First-principles data

formula & symmetry & case & method & remark & binding energy of one added Pd atom [eV] \\
\hline
orthorhombic HfO2 & Pca21 & interstitial Pd atom (Pd_i) & r2SCAN & with the framework broken & -5.23 \\